Calculations on VSiC2 (space group P3m1) (-1.6% biaxial strain in the (0001) plane) with DFT (PBEsol) yield a strain normal to the (0001) plane of 1.156 %.